DFT results

the reaction cyclo[CCCH2CH2CCCH2CH]* → cyclo[CCCH2CH2CCCHCH]* + H* on Ir(100); optB88-vdW//rev-vdW-DF2 (remark: not checked against measurements); reaction energy with each species adsorbed separately -0.09 eV